Calculated properties

r2SCAN run on hexagonal TiBaO3 (P6_3/mmc), Cr_{Ti} defect (site 1 of 2), 1 in 6 finished: net spin magnetisation per cell = 2.002 Bohr magnetons, highest spin magnetic moment among all atomic sites = 2.108 Bohr magnetons
r2SCAN run on Pd3Co2 (R-3m), neutral v_{Pd} defect (next to 3 Co and 9 Pd), 35-atom cell finished: net spin magnetisation per cell = 33.77 Bohr magnetons, highest spin magnetic moment among all atomic sites = 2.179 Bohr magnetons
r²SCAN+rVV10 run on PbLa2I2 (R-3m), neutral v_{La} defect, 35-atom cell finished: net spin magnetisation per cell = 1 Bohr magnetons, highest spin magnetic moment among all atomic sites = 0.128 Bohr magnetons
TASK run on BiKSeTe (R3m), Sb_{Se} defect, 1 in 7 finished: net spin magnetisation per cell = 1 Bohr magnetons, highest spin magnetic moment among all atomic sites = 0.198 Bohr magnetons
r2SCAN run on monoclinic VLaO4, Ru_{V} defect, 1 in 4 finished: net spin magnetisation per cell = 1 Bohr magnetons, highest spin magnetic moment among all atomic sites = 0.513 Bohr magnetons
LDA run on Zn2MgS3 (I-4m2), neutral v_{Mg} defect, 30-atom cell (remark: doubtful: the moment doesn't fit the electron count, so bands are partly filled on this k-mesh) finished: net spin magnetisation per cell = 1.778 Bohr magnetons, highest spin magnetic moment among all atomic sites = 0.175 Bohr magnetons
r²SCAN-L run on Sn2HfSiO8 (I-4m2), Ga_{Si} defect, 1 in 4 finished: net spin magnetisation per cell = 1 Bohr magnetons, highest spin magnetic moment among all atomic sites = 0.077 Bohr magnetons
WC run on Ag2RuBr6, neutral Ag vacancy in a sheet, 36-atom cell finished: net spin magnetisation per cell = 9 Bohr magnetons, highest spin magnetic moment among all atomic sites = 1.162 Bohr magnetons
HSE06 run on Zn3Cd4SeTe6 (R3m), Sb_{Te} defect (site 3 of 6), 1 in 18 (remark: doubtful: a missing or small moment may come from starting with too little spin, or none) finished: net spin magnetisation per cell = 0.000 Bohr magnetons, highest spin magnetic moment among all atomic sites = 0.000 Bohr magnetons
PBEsol run on NbTlOF4 (C2), Ge_{Nb} defect, 1 in 4 finished: net spin magnetisation per cell = 1 Bohr magnetons, highest spin magnetic moment among all atomic sites = 0.775 Bohr magnetons
LDA run on Al2YInN4 (P3m1), neutral In_{i} defect, under +3% of biaxial strain in the (0001) plane (on the ordered crystal's own axes), 32-atom cell (remark: doubtful) finished: net spin magnetisation per cell = 0.290 Bohr magnetons, highest spin magnetic moment among all atomic sites = 0.019 Bohr magnetons
AM05 run on InNa5S4 (P2_1/m), neutral v_{Na} defect (site 3 of 4), 40-atom cell (remark: doubtful) finished: net spin magnetisation per cell = 0.275 Bohr magnetons, highest spin magnetic moment among all atomic sites = 0.017 Bohr magnetons
PBEsol run on FeTi2O5 (Cmcm), neutral Fe vacancy, 48-atom cell finished: net spin magnetisation per cell = 22 Bohr magnetons, highest spin magnetic moment among all atomic sites = 3.572 Bohr magnetons
HSE06 run on CuKS (P6_3/mmc), neutral v_{K} defect, 24-atom cell (remark: doubtful) finished: net spin magnetisation per cell = 1 Bohr magnetons
r2SCAN run on SnRbCsI6 (F-43m), Fe_{Sn} defect, 1 in 4 (remark: doubtful: the moment doesn't fit the electron count, so bands are partly filled on this k-mesh) finished: net spin magnetisation per cell = 4.749 Bohr magnetons, highest spin magnetic moment among all atomic sites = 3.684 Bohr magnetons
HSE06 run on Ga4In3PAs6 (R3m), neutral v_{As} defect (site 6 of 6), 42-atom cell (remark: doubtful) finished: net spin magnetisation per cell = 0.500 Bohr magnetons, highest spin magnetic moment among all atomic sites = 0.087 Bohr magnetons
r2SCAN run on chalcopyrite CdSiAs2, vanadium at the cadmium position, 1 in 8 finished: net spin magnetisation per cell = 3.002 Bohr magnetons, highest spin magnetic moment among all atomic sites = 2.510 Bohr magnetons
HSE06 run on WPd3Cu2 (P4/mmm), Cr substituting for W, 1 in 4 (remark: doubtful) finished: net spin magnetisation per cell = 2.748 Bohr magnetons
HSE06 run on Nb6Mg3O11 (P-3m1), Gd_{Nb} defect, 1 in 12 (remark: doubtful) finished: net spin magnetisation per cell = 6 Bohr magnetons, highest spin magnetic moment among all atomic sites = 6.815 Bohr magnetons
r2SCAN run on Fe2LiKCs4F12 (R-3m), Pb_{Fe} defect, 1 in 4 finished: net spin magnetisation per cell = 16 Bohr magnetons, highest spin magnetic moment among all atomic sites = 4.145 Bohr magnetons
PBEsol run on Na2InRhO4 (P2/m), Cd substituting for In, 1 in 4 (remark: doubtful: the moment doesn't fit the electron count, so bands are partly filled on this k-mesh) finished: net spin magnetisation per cell = 0.838 Bohr magnetons, highest spin magnetic moment among all atomic sites = 0.130 Bohr magnetons
PBEsol run on KTlPb2Br6 (R3), Bi substituting for Pb (site 1 of 2), 1 in 6 (remark: doubtful: the moment doesn't fit the electron count, so bands are partly filled on this k-mesh) finished: net spin magnetisation per cell = 0.556 Bohr magnetons, highest spin magnetic moment among all atomic sites = 0.170 Bohr magnetons
r2SCAN run on SnCoK2O4 (I-4), neutral v_{K} defect (site 2 of 2), 32-atom cell finished: net spin magnetisation per cell = 13 Bohr magnetons, highest spin magnetic moment among all atomic sites = 2.735 Bohr magnetons
LDA run on SnNiNa2O4 (P2/m), neutral v_{Na} defect (site 2 of 2), 32-atom cell finished: net spin magnetisation per cell = 7 Bohr magnetons, highest spin magnetic moment among all atomic sites = 1.437 Bohr magnetons
PBEsol run on La4N2Se3 (C2/c), Ge_{N} defect, 12.5% Ge (remark: doubtful: this method may have relaxed the cell to another structure than the given one) finished: net spin magnetisation per cell = 0.398 Bohr magnetons, highest spin magnetic moment among all atomic sites = 0.011 Bohr magnetons
PBEsol run on LiNbO3-type ZnGeO3, P_{O} defect, 1 in 24 finished: net spin magnetisation per cell = 1 Bohr magnetons, highest spin magnetic moment among all atomic sites = 0.327 Bohr magnetons
SCAN+rVV10 run on Ag3PS4 (Pmn2_1), Cr_{Ag} defect (site 1 of 2), 1 in 12 finished: net spin magnetisation per cell = 5 Bohr magnetons, highest spin magnetic moment among all atomic sites = 4.157 Bohr magnetons
PBEsol run on InPS2Se2 (P1), Bi_{S} defect (site 1 of 2), 1 in 12 finished: net spin magnetisation per cell = 1 Bohr magnetons, highest spin magnetic moment among all atomic sites = 0.248 Bohr magnetons
SCAN+rVV10 run on AlIn3P2As2 (P3m1), neutral Al_{i} defect, 32-atom cell (remark: doubtful: the moment doesn't fit the electron count, so bands are partly filled on this k-mesh) finished: net spin magnetisation per cell = 0.557 Bohr magnetons, highest spin magnetic moment among all atomic sites = 0.047 Bohr magnetons
PBEsol+SOC run on Sr3CaRu2O9 (P21/c), Zr substituting for Sr (site 3 of 3), 1 in 12 (remark: not the ground state; doubtful: the moment doesn't fit the electron count, so bands are partly filled on this k-mesh) finished: net spin magnetisation per cell = 18.93 Bohr magnetons, highest spin magnetic moment among all atomic sites = 1.778 Bohr magnetons, max. abs. orbital moment on a single atom = 0.056 Bohr magnetons
PBEsol run on pyrochlore Ti2Gd2O7, P_{O} defect (next to 4 Gd), 1 in 28 finished: net spin magnetisation per cell = 57 Bohr magnetons, highest spin magnetic moment among all atomic sites = 6.853 Bohr magnetons
r²SCAN+rVV10 run on ordered Sn0.5Ge0.5O2 (Cmmm), Fe_{Ge} defect, 1 in 8 finished: net spin magnetisation per cell = 4 Bohr magnetons, highest spin magnetic moment among all atomic sites = 3.261 Bohr magnetons